DFT results

Task: estimate the r2SCAN molecular dynamics result for the recoil ejection of F from the surface of (2×1)-reconstructed Si(100) surface with each dimer bearing one H and one OH, the latter always on the same side of the row, and then 2.5 × 10¹⁴ cm⁻² of F put in place of OH (single recoil event of 6.895 eV, F knocked outward at 0° to the surface normal, starting 0.60 Å below the highest atom, 1 F-Si bond to the substrate, 1.18 nm² supercell at 0 K).
Answer: kinetic energy of the F along the normal (at 6.72 fs) 5.32 eV, kinetic energy of the F along the normal (at 14.71 fs) 3.50 eV, kinetic energy of the F along the normal (at 23.71 fs) 2.30 eV, kinetic energy of the F along the normal (at 34.21 fs) 1.61 eV, kinetic energy of the F along the normal (at 47.71 fs) 1.19 eV and kinetic energy of the F along the normal (at 62.71 fs) 1.00 eV